Computed values

PBEsol gives an SnS-type monolayer of SnS (in a form with no polar shift, on its own relaxed lattice) (remark: not checked against measurements) an energy relative to the polar form of 1.33 meV per 4-atom cell.
HSE06 on r²SCAN+rVV10 geometries predicts that a single layer of SnS-type GeS (at +1% biaxial strain, in a form with no polar shift, on the polar form's lattice) (remark: not checked against measurements) has an energy relative to the polar form of 868.07 meV per 4-atom cell.
r²SCAN+rVV10 gives a single layer of SnS-type GeSe (at +2% strain along the armchair axis with the other axis held, in a form with the polar displacement turned along the zigzag axis, on the polar form's lattice) (remark: not checked against measurements; the gap closes away from the polar form, so it's sensitive to the k-mesh) an energy relative to the polar form of 640.37 meV per 4-atom cell.
HSE06 on r²SCAN+rVV10 geometries gives an SnS-type monolayer of SnSe (at +1% biaxial strain, in a form with no polar shift, on the polar form's lattice) (remark: not checked against measurements) an energy relative to the polar form of 91.66 meV per 4-atom cell.